First-principles data

Task: estimate the GGA-PBEsol result for BaHgGa2Al (space group I-4m2, #119) (remark: without LO-TO splitting).
Answer: highest zone-center phonon 225 cm⁻¹

Q: What does r²SCAN give for In3Ga2B2Bi7 (space group R3m, #160) (remark: without LO-TO splitting)?
A: The highest zone-center phonon is 453 cm⁻¹.

Q: What does r²SCAN give for Sn2Si3Ge5 (space group R3m, #160) (shear strain of +0.75% between the [0001] and [1-100] directions) (remark: without LO-TO splitting)?
A: The highest zone-center phonon is 393 cm⁻¹.

Task: estimate the r²SCAN result for Na2MgI4 (space group I4/mmm, #139) (remark: without LO-TO splitting).
Answer: highest zone-center phonon 205 cm⁻¹

Task: estimate the rVV10 result for TiAuCl6 (space group P-1, #2) (remark: without LO-TO splitting).
Answer: highest zone-center phonon 356 cm⁻¹

Task: estimate the r²SCAN+D3(BJ) result for Sn2S3Se (space group C2/m, #12) (remark: without LO-TO splitting).
Answer: highest zone-center phonon 333 cm⁻¹

Task: estimate the SevenNet-l3i5 (machine-learned potential) result for Al6GaN3As4 (space group R3m, #160) (remark: without LO-TO splitting).
Answer: highest zone-center phonon 618 cm⁻¹

Task: estimate the GGA-PBEsol result for Na2ZnGeCl6 (space group R3, #146) (remark: without LO-TO splitting).
Answer: highest zone-center phonon 338 cm⁻¹

Task: estimate the GGA-PBEsol result for ZrTaNb2N4 (space group P4mm, #99) (remark: without LO-TO splitting).
Answer: highest zone-center phonon 595 cm⁻¹

Q: What does SevenNet-0 (machine-learned potential) give for Ti2ZnAl (space group P4/mmm, #123) (remark: without LO-TO splitting)?
A: The highest zone-center phonon is 313 cm⁻¹.

Q: What does MEAM (force field) give for PtNi3 (space group R-3m, #166) (remark: without LO-TO splitting)?
A: The highest zone-center phonon is 283 cm⁻¹.

Q: What does GGA-PBEsol give for BaBe2PAs (space group I4mm, #107) (remark: without LO-TO splitting)?
A: The highest zone-center phonon is 536 cm⁻¹.